Calculated properties

Sr$_{2}$TiNbO$_{6}$ in P4/mmm by PBE+U => density of states within about 0.2 eV of the Fermi energy 0.201 states/eV per atom
Zr$_{3}$Cl$_{4}$F$_{2}$, 2D slab, uniaxially strained in-plane by -0.75%, normal to a shortest lattice vector by PW91 => electron affinity 2.93 eV
W$_{2}$Ni in Fm$\bar{3}$m by EAM (force field) => polycrystalline longitudinal sound velocity 4.213 km/s, transverse sound velocity v$_{t}$ of the polycrystalline aggregate 1.699 km/s, Debye temperature (elastic) 223.2 K
K$_{2}$TaNbO$_{6}$ in P4mm by PET-MAD-S 1.6+D3(BJ) (machine-learned potential) => volume 12.8 Å³ per atom